DFT results

formula	case	theory	remark	result
amorphous In-Zn oxide (In:Zn = 1:5)	Zn atom (bonded to 4 O; 3.49 Å from the defect) at an O vacancy (charge 0; the missing O was bonded to 1 In and 3 Zn; nearest metals Zn at 1.5 Å, Zn at 2.0 Å, Zn at 2.4 Å, In at 2.5 Å and Zn at 3.1 Å)	HSE06 on r²SCAN geometries	such values missed their lab check; a learned potential made the glass; the sign means little, as η is near 1	quadrupole coupling C_Q of ⁶⁷Zn -17.1 MHz
amorphous oxide of Ga and Zn in the atomic ratio 1:5	Zn atom (neighbours O at 1.90, 1.95 and 1.99 Å; nearest metal Zn at 2.82 Å; 2.63 Å from the defect) at interstitial H (charge +1; as a hydroxyl; nearest metals Zn at 2.4 Å, Zn at 2.5 Å, Zn at 2.6 Å, Zn at 2.6 Å and Ga at 2.8 Å)	LAK on r²SCAN geometries	such values missed their lab check; a learned potential made the glass	quadrupole coupling C_Q of ⁶⁷Zn 42.7 MHz; field-gradient asymmetry η 0.42